Computed values

AgHg₂GaSe₄ (space group I4̄2m) by LDA → formation energy -0.30 eV per atom
KLaSTe (space group R3m) by PET-MAD-S 1.6 (machine-learned potential) → shear modulus (Hill average) 19.86 GPa, Young's modulus (Hill average) 49.38 GPa, elastic constant C11 65.05 GPa, elastic constant C12 19.51 GPa, elastic constant C13 19.33 GPa, elastic constant C33 45.86 GPa
Sc2WB6 (space group P6/mmm) by LDA (remark: without LO-TO splitting) → highest zone-center phonon 892 cm⁻¹
SbCrF₆ (space group R3̄) by PET-OMat-S (machine-learned potential) (remark: doubtful: it relaxed to a cell whose proportions differ from the given one's by over 8%) → bulk modulus 14 GPa
TiGe₂ (space group I4/mmm) by PBEsol → formation energy -0.36 eV per atom
LuTaP₂ (space group P6₃/mmc) by HSE06 → volume 17.9 Å³ per atom
Mg₇In (space group P6̄m2) by HSE06 (remark: doubtful: it includes the strain energy of another functional's geometry) → formation energy -0.04 eV per atom
InGa₂AlSb₄ (space group C2/m) by HSE06 → density of states within about 0.2 eV of the Fermi level 0.419 states/eV per atom
Y₂C₃N₆ (space group C2/m) by PET-OMAD-S (machine-learned potential) (remark: without LO-TO splitting) → highest zone-center phonon 2085 cm⁻¹
LaCoNiP2 (space group I-4m2), +2% biaxial strain in the (001) plane by HSE12 (remark: doubtful: it relaxed to a cell whose proportions differ from the given one's by over 8%) → density of states within about 0.2 eV of the Fermi level 0.188 states/eV per atom, spin polarisation near the Fermi level -33.31 %, largest spin moment on one atom 1.827 μB, energy relative to the unstrained cell -4.264 meV/atom, mean in-plane stress, positive in tension -2.467 GPa
HfTa₂WO₁₀ (space group P4), in the unit cell of HfV₂WO₁₀ by r2SCAN → lowest optical phonon at the zone centre (negative if imaginary) 58.93 cm⁻¹
8H-SiC (space group P6₃mc), biaxially strained by +1% in the (0001) plane by PET-OMat-S (machine-learned potential) → mean lattice thermal conductivity at 300 K 270.0 W/(m K), lattice thermal conductivity across the c axis at 300 K 304.0 W/(m K), lattice thermal conductivity along the c axis at 300 K 202.0 W/(m K), mean lattice thermal conductivity at 300 K with a single isotope of each element 299.9 W/(m K); vs experiment: unstrained SiC (6H, P63mc): thermal conductivity 5 W/(cm K) (300 K), thermal conductivity 273 W/(m K) (single crystal, along c, 300 K, semi-insulating); unstrained SiC (α, P63mc): thermal conductivity 490 W/(m K) (in the basal plane)
Nb₂Te (space group P4/nmm) by PET-OMAD-S (machine-learned potential) (remark: doubtful: it includes the strain energy of another functional's geometry) → formation energy -0.31 eV per atom
GaAl₄P₅ (space group I4̄), in the unit cell of GaAl₄As₅ by HSE06 → calculated band gap 2.49 eV
Hg4Zn2S3Se3 (space group P3m1) by MACE-MPA-0 (machine-learned potential) → shear modulus (Hill average) 14.62 GPa, Young's modulus (Hill average) 39.64 GPa, elastic constant C11 62.65 GPa, elastic constant C12 37.75 GPa, elastic constant C13 31.38 GPa, elastic constant C33 89.57 GPa
NbTiSi (space group P6̄2m) by r2SCAN → density 5.901 g/cm³, mean distance to the nearest neighbour 2.579 Å, lattice constant a 6.799 Å, lattice constant c 3.560 Å, mean distance from the Nb site to its 11 nearest neighbours 2.870 Å
Hg2AlBiO6 (space group R3) by HSE06 → calculated smallest direct gap 1.274 eV
hexagonal close-packed Al, strained +3.6% in shear between [11̄00] and [0001] by HSE06 (remark: without LO-TO splitting) → highest zone-center phonon 311 cm⁻¹
Ca₄TeO₃ (space group Pm3̄m) by PET-MAD-S 1.6 (machine-learned potential) → volume 19.5 Å³ per atom
Sn₂BiSbS₅ (space group R3m) by vdW-DF-cx → formation energy -0.45 eV per atom
MgTe (space group R-3m) by r2SCAN+D3(BJ) (remark: without LO-TO splitting) → highest zone-center phonon 261 cm⁻¹
CaScSeS (space group R3m) by HSE12s (remark: without LO-TO splitting) → highest zone-center phonon 301 cm⁻¹
GeVTe₃ (space group R3̄), in the unit cell of GeCrTe₃ by HSE06 → largest spin moment on one atom 2.113 μB
Mg2NiO3 (space group Immm), -0.5% uniaxial strain along [100] by rigid-ion Morse (force field) → highest zone-centre vibration of the computed cell 703.4 cm⁻¹, energy relative to the unstrained cell 0.198 meV/atom, uniaxial stress, positive in tension -1.352 GPa